β-Si3N4 (0001) with surface densities of 6.0 nm⁻² for NH2 and 6.0 nm⁻² for NH, Mo atom (in Cl4Mo; bonded to 4 Cl, and to N of the surface) of the adsorbed product of the step N-H* + MoCl5 → N-MoCl4* + HCl, adsorption density 0.67 nm⁻² by PBEsol ΔSCF on r²SCAN+rVV10 geometries (remark: its lab check passed, but had no case like this; its calibration, in a metal, may not carry over; the product may have lower forms; about the mean of a spin-split line; functionals disagree widely; less sure for a transition metal in a compound) => molybdenum 3d5/2 ionisation energy referred to the adsorbate-free surface's vacuum level after calibration against a single measured line 233.86 eV
diamond cubic Si (space group Fd-3m), Ge on Si's site next to interstitial N, charge -1 by DFT-r2SCAN (remark: such values missed their lab check; one k-point can split like atoms by about 0.3 eV; the frozen core may make Si's shifts 10 to 20% too large) => initial-state chemical shift of the silicon 2p binding energy for one atom 1.1 Å from the centre of the defect, referenced to the perfect lattice -0.82 eV, initial-state chemical shift of the silicon 2p binding energy for one atom 2.7 Å from the centre of the defect, referenced to the perfect lattice -0.86 eV, initial-state chemical shift of the silicon 2p binding energy for one atom 2.9 Å from the centre of the defect, referenced to the perfect lattice -0.61 eV, silicon 2p initial-state core-level shift (CLS) in binding energy with respect to the pristine crystal, for the one atom with the lower value among 2 inequivalent types 3.1 Å from the center of the defect -0.58 eV, initial-state chemical shift of the silicon 2p binding energy, referenced to the perfect lattice, for the atom with the higher value of 2 distinct kinds lying 3.1 Å from the centre of the defect -0.17 eV, initial-state chemical shift of the silicon 2p binding energy for one atom 3.3 Å from the centre of the defect, referenced to the perfect lattice -0.17 eV
interstitial H in amorphous In-Ga-Zn oxide (In:Ga:Zn = 1:2:1), 171-atom sample no. 5, Fermi level at the conduction band minimum, against ½H2 by HISS (remark: a learned potential made the glass; not checked against measurements) => E_f at the most stable site (q = +1) -0.38 eV, ΔE_f(q = -1) at the lowest-energy site, with q = -1 limited to the hydride -0.33 eV
single gas-phase pair of neutral Tc and Tl atoms, lowest-energy electronic solution found, vs. two non-interacting atoms by scalar-relativistic MP2 (remark: not checked against measurements) => interaction energy at a separation of 0.8 Å 748.9 eV, interaction energy at a separation of 0.9 Å 454.1 eV, interaction energy at a separation of 1 Å 284.4 eV
c-boron arsenide, point defect F(As), q = +1, S = 1/2, F relaxed off-site, no electron-phonon scattering, defect density 1e20 cm⁻³ by HSE06 (partly with r²SCAN force constants) + T-matrix and Boltzmann transport (remark: the same calculation in r2SCAN missed its lab check on dopants that give free carriers; leaves out scattering by the defect's spin or reorientation; from a small supercell, whose images affect the defect strongly) => average defect scattering rate of 1.5 THz phonons from mass contrast alone 0.11 ns⁻¹, average defect scattering rate of 2 THz phonons from mass contrast alone 0.35 ns⁻¹, average defect scattering rate of 3 THz phonons from mass contrast alone 1.7 ns⁻¹, average defect scattering rate of 4 THz phonons from mass contrast alone 5.8 ns⁻¹, average defect scattering rate of 6 THz phonons from mass contrast alone 35 ns⁻¹, average defect scattering rate of 8 THz phonons from mass contrast alone 62 ns⁻¹
organosilicate glass (SiCOH) with CH3/Si = 1 (Si22C22O33H66 model), reaction Si-CH3 + H2 → Si-H + CH4 of one molecule with one Si-CH3 bond, site selected as typical, Si–C distance 1.84 Å, first shell of 3 O and 1 C for the attacked Si, 3 H and 1 Si for the leaving C, Si–C–neighbor angles 111°, 111°, 111° by r²SCAN+rVV10 (remark: this method missed its lab check on reaction energies; the glass is a bond-switching model) => reaction free energy ΔG (T = 25 °C, p = 1 bar for each gas, byproduct desorbed into the gas) 0.05 eV, reaction free energy ΔG (T = 400 °C, p = 1 bar for each gas, byproduct desorbed into the gas) 0.01 eV, reaction free energy ΔG (T = 900 °C, p = 1 bar for each gas, byproduct desorbed into the gas) 0.02 eV
hydroxylated monoclinic ZrO2(-111), with 4.5 bridging OH per nm², reaction O-H* + MoCp2H2 → O-MoH(C5H5)2* + H2 (MoCp2H2 = bis(cyclopentadienyl)dihydridomolybdenum), 1.33 nm² cell by r²SCAN+rVV10 (remark: not checked against measurements) => E(adsorbed products) − E(separated reactants) -0.75 eV, reaction energy including product desorption, relative to the separated reactants -0.58 eV, E_des of the gaseous product 0.17 eV
beta-silicon carbide, point defect H(C), neutral, off-center H, 1 unpaired electron by r²SCAN + T-matrix and Boltzmann transport (remark: this method missed its lab check; leaves out scattering by the defect's spin or reorientation; may not be converged in the phonon mesh) => defect concentration n_d that lowers κ_L by 10% at 300 K 2.3e+18 per cm³, defect concentration n_d that lowers κ_L by 50% at 300 K 4.3e+19 per cm³
amorphous Al2O3 with 7.2 F per nm², reaction [C6H7N]* + MoO2Cl2 → [C6H7N]·MoO2Cl2 at a full inhibitor layer of aniline (bound by aniline → aniline*; 0.9 per nm²), 1.11 nm² cell, gas at 10 Pa by transition-state theory on rev-vdW-DF2//r²SCAN+rVV10 (remark: not checked against measurements; one patch of a glass that a learned potential made; the slab has a lower form; with estimated vibrations) => log10 of the net rate per site in s⁻¹ at 250 °C, ignoring competing reactions -8.0, log10 of the net rate per site in s⁻¹ at 400 °C, ignoring competing reactions -5.4, log10 of the net rate per site in s⁻¹ at 550 °C, ignoring competing reactions -4.3
the reaction PH* → H* + P* on Ru(0001) by rev-vdW-DF2 => P–H distance in the transition state, breaking bond 1.91 angstrom, rigid-slab imaginary frequency at the first-order saddle point, given as a positive number 412 1/cm, q_ads(TS), net Bader charge -0.16 e, zero-point energy correction to the forward activation energy -0.08 eV
a-InZnO (In:Zn = 1:3), O atom (bonded to 1 In and 4 Zn; 3.57 Å from the defect) at an O vacancy (charge 0; the missing O was bonded to 2 In and 2 Zn; nearest metals Zn at 1.6 Å, Zn at 1.8 Å, In at 1.9 Å, In at 2.8 Å and Zn at 2.9 Å) by HSE06 on r²SCAN geometries (remark: such values missed their lab check; a learned potential made the glass) => ¹⁷O quadrupole coupling C_Q (eQV_zz/h) -1.32 MHz
Si3Ge (P-4m2) with Ga on 6.25% of the Ge sites (7.5×10²⁰ cm⁻³), ordered alloy, periodic array of neutral dopants, at the undoped r2SCAN lattice, site symmetry -42m by DFT-r2SCAN (remark: not checked against measurements) => average Ga nearest-neighbor distance 2.383 angstrom, Ga displacement from the substitutional site 0.00 angstrom, average first-nearest-neighbor (1NN) distance at the host site prior to substitution 2.396 angstrom
palladium silicide (Pd2Si) (space group P-62m), Si excess of 0.2 at.% by RPBE + dilute-defect thermodynamics (remark: the same calculation in r2SCAN missed its lab check on diffusion in compounds; the crystal distorts easily, so it may depend on the cell) => effective diffusion activation energy, Pd vacancy mechanism, c direction, 300 °C, including vacancy formation and migration 1.30 eV, effective diffusion activation energy, Si vacancy mechanism, c direction, 300 °C, including vacancy formation and migration 1.78 eV, effective activation energy of Pd interstitial diffusion along the c axis at 300 °C (formation + migration) 2.05 eV, effective activation energy of Si interstitial diffusion along the c axis at 300 °C (formation + migration) 0.00 eV
Mo interstitial in a-Si2N2O, +1 charge state, Fermi level at the middle of the gap, averaged over supercells using the most stable site in each by PBEsol on r²SCAN geometries (remark: not checked against measurements; a learned potential made the glass; the guest binds to a flaw of the glass in some cells; the glass settled further in some cells; this method may prefer other sites) => dissolution energy relative to bulk Mo 3.46 eV, formation energy with μ_Mo set to the energy of an isolated Mo atom -3.66 eV
Ir(111) surface, no adsorbates or surface termination groups, reaction Ti(NMe2)3* → Ti(NMe2)2* + NMe2* (further dissociation; following Ti(NMe2)4 → Ti(NMe2)3* + NMe2*; the grafted Ti is bonded to three Ir of the surface), lateral cell area of 1.02 nm² by r²SCAN+rVV10 => E_ZPE(TS) − E_ZPE(initial state) -0.05 eV, ZPE contribution to the reaction energy ΔE -0.05 eV
clean GaN(0001)-(2×2) surface with Ga adatoms, neutral As atom on N's site, lateral cell area of 1.05 nm² by RPBE//r²SCAN+rVV10 (remark: r2SCAN+rVV10 missed its lab check) => segregation energy from the sixth atomic layer to the second atomic layer, negative if favourable -1.65 eV
elementary step Rh(CH2CHCH2)3* + * → Rh(CH2CHCH2)2(CH2CHCH)* + H* on Rh(111) by RPBE//rev-vdW-DF2 (remark: it probably has a faster way to split) => E_TS relative to the gas-phase reactant 1.05 eV
a-SiO2 (4.1 OH/nm²), reaction O-H* + Ru(chd)(CO)3 → O-Ru(CO)3(chd·H)* (Ru(chd)(CO)3 = tricarbonyl(1,3-cyclohexadiene)ruthenium) at a full inhibitor layer of butylphosphonic acid (bound by BuPO3H2 + OH* → PC4H10O3* + H2O; 3.4 per nm²), less one molecule per cell,, slab cell with a surface area of 1.45 nm² by r²SCAN+rVV10 (remark: not checked against measurements; one patch of a glass that a learned potential made; the slab has a lower form) => ΔE_TS (vs. separated reactants) 1.84 eV, activation energy from the adsorbed state 2.68 eV, E_TS(inhibited) − E_TS(uninhibited), each at its best site 1.92 eV, E(adsorbed products) − E(separated reactants) 0.55 eV
gas-phase ion-pair formation e⁻ + CoCl2(NCMe) → CoCl2⁻ + MeCN⁺ + e⁻, NCMe: acetonitrile by ωB97M-V//ωB97X-D3(BJ) (remark: not checked against measurements) => 0 K thermochemical threshold energy 10.18 eV
single gas-phase pair of neutral Ag and Au atoms, lowest-energy electronic solution found, vs. two non-interacting atoms by scalar-relativistic MP2 (remark: not checked against measurements) => interaction energy at a separation of 0.9 Å 466.9 eV, interaction energy at a separation of 1 Å 296.6 eV, interaction energy at a separation of 1.1 Å 191.3 eV, interaction energy at a separation of 1.2 Å 124.6 eV, interaction energy at a separation of 1.3 Å 80.61 eV, interaction energy at a separation of 1.4 Å 51.78 eV
polar orthorhombic (Pca2_1) ZrO2, La on 12.5% of cation sites, Ti on 6.25% of cation sites, compensating O vacancies on 3.12% of O sites, cell and ions relaxed to zero stress, single Zr26La4Ti2O62 SQS cell by r²SCAN+rVV10 (remark: the polar phase is strongly distorted) => Bader charge of La (average) 2.15 e, Bader charge of Zr (average) 2.68 e, Bader charge of Ti (average) 2.32 e, Bader charge of O (average) -1.34 e
bare (111)-oriented copper surface, F atom (bonded to 3 Cu of the surface; one of 2 alike) of reacted F2 (split into 2 × F (on Cu)), adsorption density 1.14 nm⁻² by r²SCAN on r²SCAN+rVV10 geometries (remark: other products may be lower) => initial-state Bader charge of F (no core hole) -0.70 e, net Bader charge of the core-ionized fluorine atom, core-hole charge included -0.06 e, ΔN_Bader of the adsorbate (core-hole state minus ground state, overestimates charge transfer) 0.38
reaction Mo((CH3)3CN)(NH2)* → Mo((CH3)3CN)* + NH2* on Mo/N-terminated β-Mo2N(001) by harmonic transition-state theory on RPBE//rev-vdW-DF2 (remark: the program warned about an electronic state) => log₁₀ of the forward rate constant k_f (s⁻¹) at 200 °C -0.4, log₁₀ of the forward rate constant k_f (s⁻¹) at 300 °C 2.0, log₁₀ of the forward rate constant k_f (s⁻¹) at 400 °C 3.7, common logarithm of the rate constant of the back reaction in s⁻¹ per site, at 300 °C and unit coverages 11.9
electron-impact ion-pair formation from gas-phase Rh(NH2)(OAc)2 yielding Rh(NH2)(OAc)⁺ and OAc⁻ by PBE0-D3(BJ)//ωB97X-D3(BJ) (remark: not checked against measurements) => 0 K thermochemical threshold energy 7.83 eV
bare W(110), reaction Mo(CO)6 → Mo(CO)5* + CO* at a full inhibitor layer of hexanethiol (bound by HexSH → C6H13S* + ½ H2; 6.1 per nm²), less one molecule per cell,, 1.48 nm² cell, gas at 10 Pa by transition-state theory on rev-vdW-DF2//r²SCAN+rVV10 (remark: not checked against measurements; a lower path may exist; from a constrained structure, not a true saddle; the reference layer relaxed to a lower form; the top may be a constrained point on the way into the layer; with estimated vibrations) => log10 of the net rate per site in s⁻¹ at 150 °C, ignoring competing reactions -38.3, log10 of the net rate per site in s⁻¹ at 250 °C, ignoring competing reactions -31.4, log10 of the net rate per site in s⁻¹ at 350 °C, ignoring competing reactions -26.7
tungsten disilicide (WSi2), crystal surface cut parallel to the (2 2 -1) plane, C11b structure, unreconstructed, vicinal to (110), third lowest-energy edge termination in PBEsol at midway chemical potentials, whose least coordinated atom is W with 5 neighbours, with 1 fewer Si atom per period than the crystal and its terraces would have by r²SCAN+rVV10 on rescaled PBEsol geometries (remark: not checked against measurements) => work function 4.1 eV
first intermediate in the aqueous cleavage of the Si-N bond of SiF3-NH2 (a cluster model of silicon nitride) by water, 3 further explicit waters, in pure water, associative path; at this point: adduct by ωB97M-V/SMD//B3LYP-D4 => Wiberg bond order between the central Si and the leaving N 0.79, partial charge on the central Si from IAO population analysis 1.99 e, net atomic charge of the leaving N from IAO population analysis -1.03 e, Wiberg bond index (WBI) for the new Si-O bond 0.42
gas-phase dissociative ionization e⁻ + Mo(EtCp)(CO) → Mo(EtCp) + CO⁺ + 2 e⁻ by ωB97M-V//ωB97X-D3(BJ) (remark: not checked against measurements) => 0 K thermochemical threshold energy 16.38 eV
amorphous multicomponent oxide with In, Ga and Zn cations in a mole ratio of 2:2:1, O atom (of a hydroxyl; neighbours Ga at 1.82 Å (which has 4 O), In at 2.13 Å (6 O); H at 1.010 Å; 1.01 Å from the defect) at interstitial H (charge +1; as a hydroxyl; nearest metals Ga at 2.3 Å, Ga at 2.3 Å, Zn at 2.4 Å, Zn at 2.5 Å and In at 2.6 Å), spectral broadening 1 eV, measured ZnO peak used as the energy calibration standard by r²SCAN with half a core hole (remark: such values missed their lab check; a learned potential made the glass; includes a lasting rearrangement of the glass) => O K-edge absorption onset at a cross section of 0.25 Mb 533.88 eV, absorption-weighted mean photon energy ⟨E⟩ at the O K edge from 528 to 548 eV 540.89 eV, O K-edge NEXAFS peak position (1st of 3) 535.5 eV, O K-edge photoabsorption peak location (no. 2 of 3) 542.0 eV, O K-edge absorption peak energy (3rd of 3 peaks) 545.4 eV
one antimony atom incorporated on the rhodium sublattice of RhAl at 0.2 Å below the Al/Rh-terminated (110) face, Sb moves off-site on relaxation by rev-vdW-DF2 => vertical position of Sb above the clean surface's outermost atoms 1.38 angstrom, off-centre displacement of the antimony atom 1.57 angstrom, nearest-neighbor Sb–Al distance 2.97 angstrom, nearest-neighbor Sb–Rh distance 3.21 angstrom, Bader charge on Sb -0.51 e, largest atomic displacement in the host lattice 0.16 angstrom
gas-phase dissociation Ir(iPr-amd)(CO)2 → Ir(CO)2 + iPr-amd, iPr-amd: N,N'-diisopropylacetamidinato by ωB97M-V//ωB97X-D3(BJ) (remark: not checked against measurements) => BDE at 0 K 4.36 eV
gas-phase dissociative ionization e⁻ + ZnEt2(NMe3) → ZnEt2⁺ + NMe3 + 2 e⁻ by r²SCAN-D4//ωB97X-D3(BJ) (remark: not checked against measurements) => 0 K thermochemical threshold energy 8.26 eV